gaseous Rh(CO)(N2), name: carbonyl(dinitrogen)rhodium
functional: binary-encounter-Bethe (BEB) theory on G0W0 levels//ωB97X-D3(BJ)
remark: not checked against measurements
kiz (Maxwellian, Te = 2 eV): 8.3e-16 m³/s
kiz (Maxwellian, Te = 3 eV): 4.7e-15 m³/s
kiz (Maxwellian, Te = 5 eV): 2.3e-14 m³/s
kiz (Maxwellian, Te = 10 eV): 9.8e-14 m³/s

gaseous Si(OMe)3(dmae), name: (2-dimethylaminoethoxy)trimethoxysilane
functional: binary-encounter-Bethe (BEB) theory on G0W0 levels//ωB97X-D3(BJ)
remark: not checked against measurements
kiz (Maxwellian, Te = 2 eV): 6.8e-16 m³/s
kiz (Maxwellian, Te = 3 eV): 5.6e-15 m³/s
kiz (Maxwellian, Te = 5 eV): 3.8e-14 m³/s
kiz (Maxwellian, Te = 10 eV): 2.1e-13 m³/s

gaseous Mo(O)H2, name: dihydridooxomolybdenum
functional: binary-encounter-Bethe (BEB) theory on G0W0 levels//ωB97X-D3(BJ)
remark: not checked against measurements
kiz (Maxwellian, Te = 2 eV): 2.2e-16 m³/s
kiz (Maxwellian, Te = 3 eV): 1.8e-15 m³/s
kiz (Maxwellian, Te = 5 eV): 1.2e-14 m³/s
kiz (Maxwellian, Te = 10 eV): 5.7e-14 m³/s

gaseous GaMe2(SH), name: dimethyl(sulfanyl)gallium
functional: binary-encounter-Bethe (BEB) theory on G0W0 levels//ωB97X-D3(BJ)
remark: not checked against measurements
kiz (Maxwellian, Te = 2 eV): 4.3e-16 m³/s
kiz (Maxwellian, Te = 3 eV): 3.4e-15 m³/s
kiz (Maxwellian, Te = 5 eV): 2.1e-14 m³/s
kiz (Maxwellian, Te = 10 eV): 1e-13 m³/s

gaseous Ir(EtCp), name: (ethylcyclopentadienyl)iridium
functional: binary-encounter-Bethe (BEB) theory on G0W0 levels//ωB97X-D3(BJ)
remark: not checked against measurements
kiz (Maxwellian, Te = 2 eV): 2.7e-15 m³/s
kiz (Maxwellian, Te = 3 eV): 1.3e-14 m³/s
kiz (Maxwellian, Te = 5 eV): 5.8e-14 m³/s
kiz (Maxwellian, Te = 10 eV): 2.3e-13 m³/s

gaseous GeMe3(acac), name: (acetylacetonato)trimethylgermane
functional: binary-encounter-Bethe (BEB) theory on G0W0 levels//ωB97X-D3(BJ)
remark: not checked against measurements
kiz (Maxwellian, Te = 2 eV): 7.2e-16 m³/s
kiz (Maxwellian, Te = 3 eV): 5.7e-15 m³/s
kiz (Maxwellian, Te = 5 eV): 3.8e-14 m³/s
kiz (Maxwellian, Te = 10 eV): 2e-13 m³/s

gaseous IrCp(vtms)(CO), name: carbonyl(cyclopentadienyl)(vinyltrimethylsilane)iridium
functional: binary-encounter-Bethe (BEB) theory on G0W0 levels//ωB97X-D3(BJ)
remark: not checked against measurements
kiz (Maxwellian, Te = 2 eV): 1.8e-15 m³/s
kiz (Maxwellian, Te = 3 eV): 1.2e-14 m³/s
kiz (Maxwellian, Te = 5 eV): 6.6e-14 m³/s
kiz (Maxwellian, Te = 10 eV): 3.1e-13 m³/s

gaseous TaClBr4, name: tetrabromochlorotantalum
functional: binary-encounter-Bethe (BEB) theory on G0W0 levels//ωB97X-D3(BJ)
remark: not checked against measurements
kiz (Maxwellian, Te = 2 eV): 7.1e-16 m³/s
kiz (Maxwellian, Te = 3 eV): 6.2e-15 m³/s
kiz (Maxwellian, Te = 5 eV): 4e-14 m³/s
kiz (Maxwellian, Te = 10 eV): 2e-13 m³/s

gaseous CrCp(CO)(NO), name: carbonyl(cyclopentadienyl)(nitrosyl)chromium
functional: binary-encounter-Bethe (BEB) theory on G0W0 levels//ωB97X-D3(BJ)
remark: not checked against measurements; spin-contaminated
kiz (Maxwellian, Te = 2 eV): 9.5e-16 m³/s
kiz (Maxwellian, Te = 3 eV): 5.8e-15 m³/s
kiz (Maxwellian, Te = 5 eV): 3.1e-14 m³/s
kiz (Maxwellian, Te = 10 eV): 1.5e-13 m³/s

gaseous TaCl4(NMe2), name: tetrachloro(dimethylamido)tantalum
functional: binary-encounter-Bethe (BEB) theory on G0W0 levels//ωB97X-D3(BJ)
remark: not checked against measurements
kiz (Maxwellian, Te = 2 eV): 5.5e-16 m³/s
kiz (Maxwellian, Te = 3 eV): 5.1e-15 m³/s
kiz (Maxwellian, Te = 5 eV): 3.5e-14 m³/s
kiz (Maxwellian, Te = 10 eV): 1.9e-13 m³/s

gaseous Ru(PH3), name: (phosphine)ruthenium
functional: binary-encounter-Bethe (BEB) theory on G0W0 levels//ωB97X-D3(BJ)
remark: not checked against measurements; G0W0's first level is far from the vertical ionization energy; a species has a lower, rearranged form
kiz (Maxwellian, Te = 2 eV): 2.3e-15 m³/s
kiz (Maxwellian, Te = 3 eV): 1e-14 m³/s
kiz (Maxwellian, Te = 5 eV): 4e-14 m³/s
kiz (Maxwellian, Te = 10 eV): 1.4e-13 m³/s

gaseous GaH3(OH2), name: aquatrihydridogallium
functional: binary-encounter-Bethe (BEB) theory on G0W0 levels//ωB97X-D3(BJ)
remark: not checked against measurements
kiz (Maxwellian, Te = 2 eV): 2e-16 m³/s
kiz (Maxwellian, Te = 3 eV): 1.6e-15 m³/s
kiz (Maxwellian, Te = 5 eV): 1e-14 m³/s
kiz (Maxwellian, Te = 10 eV): 5e-14 m³/s

gaseous TeMe(OSiMe3), name: methyl(trimethylsiloxo)tellurium
functional: binary-encounter-Bethe (BEB) theory on Hartree-Fock orbitals with an ωB97M-V threshold
remark: not checked against measurements
kiz (Maxwellian, Te = 2 eV): 9.2e-16 m³/s
kiz (Maxwellian, Te = 3 eV): 5.7e-15 m³/s
kiz (Maxwellian, Te = 5 eV): 3.2e-14 m³/s
kiz (Maxwellian, Te = 10 eV): 1.5e-13 m³/s

gaseous CoCp(SMe2), name: (cyclopentadienyl)(dimethyl sulfide)cobalt
functional: binary-encounter-Bethe (BEB) theory on G0W0 levels//ωB97X-D3(BJ)
remark: not checked against measurements
kiz (Maxwellian, Te = 2 eV): 2e-15 m³/s
kiz (Maxwellian, Te = 3 eV): 1e-14 m³/s
kiz (Maxwellian, Te = 5 eV): 4.8e-14 m³/s
kiz (Maxwellian, Te = 10 eV): 2.1e-13 m³/s

gaseous ZnCl2(C2H4), name: dichloro(ethylene)zinc
functional: binary-encounter-Bethe (BEB) theory on G0W0 levels//ωB97X-D3(BJ)
remark: not checked against measurements
kiz (Maxwellian, Te = 2 eV): 2.8e-16 m³/s
kiz (Maxwellian, Te = 3 eV): 2.6e-15 m³/s
kiz (Maxwellian, Te = 5 eV): 1.8e-14 m³/s
kiz (Maxwellian, Te = 10 eV): 1e-13 m³/s

gaseous AlH3(PMe3), name: trihydrido(trimethylphosphine)aluminium
functional: binary-encounter-Bethe (BEB) theory on G0W0 levels//ωB97X-D3(BJ)
remark: not checked against measurements
kiz (Maxwellian, Te = 2 eV): 5.8e-16 m³/s
kiz (Maxwellian, Te = 3 eV): 4.5e-15 m³/s
kiz (Maxwellian, Te = 5 eV): 2.8e-14 m³/s
kiz (Maxwellian, Te = 10 eV): 1.4e-13 m³/s